{"formula": "Zr5In", "sg": "Cmmm", "xc": "MACE-MPA-0 (machine-learned potential)", "formation energy from the elements [eV/atom]": -0.15}